Simulation summary

InGaZnO₄ quenched into the amorphous state at 270 K ps⁻¹, O atom (bonded to 1 In, 1 Ga and 1 Zn at 1.92 to 2.08 Å), defect-free quenched configuration #8 | HSE06 on r2SCAN geometries (remark: such values missed their lab check; a learned potential made the glass) | oxygen-17 quadrupolar coupling C_Q 4.07 MHz